DFT results

rMS-RPBEl predicts that CaMg2Zn3 [#123] has a volume per atom of 20 A^3/atom.

MS2 predicts that SrZn3Ag2 [#191] has a N(E) within ~0.2 eV of EF of 0.468 states/eV per atom.

HSE06 hybrid DFT predicts that BaCaBiTaO6 [#8] (keeping the BaSrBiTaO6 lattice) (remark: without LO-TO splitting) has a highest phonon wavenumber at q = 0 (without LO–TO splitting) of 765 1/cm.

DFT (PBEsol) predicts that SnGe7 [Pmm2] has a formation energy per atom of 0.0 eV atom⁻¹.

r2SCAN meta-GGA gives CaGaAlSe2S2 [#4] (-1.6% (010) biaxial strain) an E(ε) − E(0) of 4.593 meV per atom and a mean biaxial stress (tension positive) of -1.911 GPa.

r2SCAN meta-GGA gives HfTiN2O [#107] a density of 5.726 g/cm3, a mean nearest-neighbour distance of 1.926 Å, a unit-cell parameter a of 3.883 Å, a lattice parameter c of 10.40 Å and an avg. NN distance at the Ti site (5 neighbors) of 1.996 Å.

r2SCAN meta-GGA gives Ga2CS [#122] (biaxially strained by -3.6% in the (100) plane, cell otherwise fixed) a mean biaxial stress (tension positive) of -11.21 GPa.

HSE06 hybrid DFT gives Al3BN2Sb2 [#156] a N(E) within ~0.2 eV of EF of 0.150 states/eV per atom.